Calculated properties

PET-MAD-S 1.6 (machine-learned potential) run on francium bismuth nitride (FrBiN2) [Fd-3m] finished: ΔE_f = 0.86 eV/atom
DFT-LDA run on CoAu3 [R-3m] (remark: doubtful: it includes the strain energy of another functional's geometry) finished: ΔE_f = 0.22 eV/atom
r²SCAN run on CrFe4Pd [F-43m] finished: ΔE_f = 0.24 eV/atom
MACE-MPA-0 (machine-learned potential) run on samarium gallium selenide (SmGaSe2) [Pm] finished: ΔE_f = -1.30 eV/atom
PET-OMAD-S (machine-learned potential) run on Hf3ZrCN3 [Pmmm] finished: ΔE_f = -1.76 eV/atom
DFT-LDA run on chromium gallium carbide (Cr2GaC) [R3m] (remark: doubtful: it includes the strain energy of another functional's geometry) finished: ΔE_f = -0.17 eV/atom
GGA-PBEsol run on francium silver gold sulfide (Fr2AgAu5S4) [P-1] finished: ΔE_f = -0.43 eV/atom
BLYP run on cobalt rhodium fluoride (CoRhF6) [R-3] (remark: doubtful: it includes the strain energy of another functional's geometry) finished: ΔE_f = -1.82 eV/atom
GGA-PBEsol run on Ta4CoSi [I422] finished: ΔE_f = -0.47 eV/atom
GGA-PBEsol run on lead germanide (PbGe3) [I-42d] finished: ΔE_f = 0.16 eV/atom
GGA-PBEsol run on LaYO2Te [I4mm] finished: ΔE_f = -3.02 eV/atom
r²SCAN run on barium strontium bismuth iodide (BaSrBiI) [R3m] finished: ΔE_f = -1.59 eV/atom